DFT results

Formula & Symmetry & System & Method & N(E) within ~0.4 eV of E_F [states/eV per atom] & Spin polarisation near the Fermi level [%] & Largest on-site spin moment [Bohr magnetons] & Elastic strain energy [meV atom⁻¹] & Average in-plane normal stress (+ tensile, − compressive) [GPa] \\
\hline
Ti2CrPt9 & No. 123 & biaxially strained by -3% in the (110) plane, cell otherwise fixed & PBEsol & 0.660 & 45.44 & 2.902 & 56.69 & -22.10 \\